r2SCAN run on tetragonal BaTiO3 (space group P4mm) finished: calculated band gap = 2.23 eV; vs experiment: band gap 3.05 eV (ceramic, 298 K)